{"compound": "ThSnF8", "space_group": "P4bm", "method": "r2SCAN+rVV10", "magnetic moment [μB per atom]": 0.00}
{"compound": "wurtzite BeTe", "method": "r²SCAN", "magnetic moment [μB per atom]": 0.00}
{"compound": "BiScO3", "space_group": "R-3", "method": "r2SCAN+D4", "magnetic moment [μB per atom]": 0.00}
{"compound": "ThAsSe", "space_group": "P4/nmm", "method": "r²SCAN", "magnetic moment [μB per atom]": 0.00}